Computed values

DFT (LDA) gives the (11-20) surface of Y2SnC in R-3m (3.6 Å film) a N(E) within ~0.2 eV of E_F of 0.435 states/eV per atom.
DFT-PBEsol predicts that Hg substituting for Cd (site 3 of 5) in Cd5ZnS5Te in P3m1 (1 in 20) has a substitution energy E_sub of 0.90 eV.
rVV10 predicts that a rhenium dopant on a molybdenum site (Re_Mo) (next to 6 S) in VMoS₃Te in P-6m2 (1-in-6 replacement) has a substitution energy E_sub of 1.36 eV.
mBEEF predicts that a neutral missing zinc atom (v_Zn) (site 1 of 2) in ZnCaGe in P-6m2 (cell size N_atoms = 36) (remark: doubtful: the average over energy may be far from the value at the Fermi level itself, and can even change the other way) has a N(E) within ~0.4 eV of E_F of 0.275 states/eV per atom.
DFT-r2SCAN gives a hydrogen dopant on an oxygen site (H_O) in corundum-type titanium(III) oxide in R-3c (16.7% H-doped) (remark: doubtful: the average over energy may be far from the value at the Fermi level itself, and can even change the other way) a N(E) within ~0.4 eV of E_F of 0.504 states/eV per atom.
DFT-PBEsol predicts that a Cd₃Gd(0001) slab in P6₃/mmc (t_film = 4.9 Å) has a vacuum work function of 3.93 eV.
r2SCAN+SOC gives Bi₂AuMg₆ in P-62m a N(E) within ~0.4 eV of E_F of 0.212 states/eV per atom.
DFT-r2SCAN predicts that a neutral interstitial hydrogen atom (Hᵢ) in SnPt₃Sr₂ in R-3m (24-atom simulation cell, with respect to the elemental phases) has a ΔE_f of -0.03 eV.